DFT results

We ran r2SCAN+rVV10 on the GaP(100) (F-43m)/HfO2(001) (P42/nmc) interface and found that its work of separation is 0.545 J m⁻², its shortest nearest-neighbour distance across the interface is 1.95 Å and its interface dipole Δ is 0.483 eV. When Pm-3m KZnF3(110) on I-42d CuInSe2(110) is calculated with r2SCAN+rVV10, the work of separation is 0.822 J m⁻², the shortest nearest-neighbour distance across the interface is 2.20 Å and the interface dipole Δ is -0.297 eV. When the CdS(111)A (F-43m)/InSe(0001) (P-6m2) interface is calculated with r2SCAN+rVV10, the work of separation is 0.369 J m⁻², the shortest nearest-neighbour distance across the interface is 3.06 Å and the interface dipole Δ is 0.380 eV. We ran r2SCAN+rVV10 on the Se(10-10) (P3121)/FeAs2(010) (Pnnm) interface and found that its work of separation is 0.792 J m⁻², its shortest nearest-neighbour distance across the interface is 2.30 Å and its interface dipole Δ is -0.271 eV.